crystal, symmetry, theory, remark, mixing energy relative to Sr4Sn3Si and Sr4Sn3Ge in the Pmm2 structure [meV per atom]
Sr8Sn6SiGe, Fmm2, LDA, doubtful: it includes the strain energy of another functional's geometry, -0.192